Simulation summary

## rhombohedral Sn2NaKBr6 in R3
DFT-r2SCAN results
density: 3.63 g/cm³
energy above competing phases: 33 meV/atom
cohesive energy: 2.88 eV/atom

## orthorhombic TlKO in Pnma
DFT-r2SCAN results
density: 6.01 g/cm³
energy above competing phases: 32 meV/atom
cohesive energy: 2.99 eV/atom

## Zn4InGaO7 in P63/mmc
r2SCAN+rVV10 results
density: 6.11 g/cm³
energy above competing phases: 15 meV/atom
cohesive energy: 4.30 eV/atom

## cubic ordered Hf0.5Ti0.5Re in Fm-3m
DFT-PBE results
density: 15.15 g/cm³
energy above competing phases: 49 meV/atom
cohesive energy: 7.14 eV/atom
states at Fermi level: 0.72 per eV per atom

## cubic HgCaLi2 in Fm-3m
r2SCAN+rVV10 results
density: 5.06 g/cm³
energy above competing phases: 73 meV/atom
cohesive energy: 1.80 eV/atom
states at Fermi level: 0.77 per eV per atom

## rhombohedral Nb6K7SbO21 in R-3m, spin polarization neglected
DFT-r2SCAN results
density: 4.81 g/cm³
cohesive energy: 5.68 eV/atom

## rhombohedral PdNiMg2Sb2 in R3m
r2SCAN+rVV10 results
density: 6.54 g/cm³
energy above competing phases: 9 meV/atom
cohesive energy: 3.64 eV/atom
states at Fermi level: 0.44 per eV per atom

## cubic BiCoZr in F-43m
DFT-r2SCAN results
density: 10.09 g/cm³
energy above competing phases: -94 meV/atom
cohesive energy: 4.65 eV/atom

## A15 Nb3Sn in Pm-3n, no spin
DFT-r2SCAN results
density: 8.85 g/cm³
cohesive energy: 5.87 eV/atom
states at Fermi level: 1.449 per eV per atom
lab value: Nb3Sn (Pm-3n): density 8.92 g/cm³

## tetragonal Bi2Ni2HfMg in P-4m2
r2SCAN+rVV10 results
density: 10.39 g/cm³
energy above competing phases: -7 meV/atom
cohesive energy: 4.26 eV/atom
states at Fermi level: 0.02 per eV per atom

## cubic TaCoSr2O6 in Fm-3m
r2SCAN+U results
density: 7.23 g/cm³
energy above competing phases: -21 meV/atom

## NiAs-type VP
DFT-r2SCAN results
density: 4.86 g/cm³
energy above competing phases: -69 meV/atom
cohesive energy: 4.95 eV/atom
states at Fermi level: 0.38 per eV per atom
lab value: density 5 g/cm³ (specific gravity)